First-principles data

According to HISS, Sn substituting for Ge (6-fold site) in LaOsGe3 (I4mm) (6.67% Sn) has a near-Fermi-level density of states (DOS, window half-width ≈ 0.4 eV) of 0.282 states/eV per atom. According to r2SCAN meta-GGA, MgLaAg (P-62m) has a near-Fermi-level density of states (DOS, window half-width ≈ 0.4 eV) of 0.917 states/eV per atom.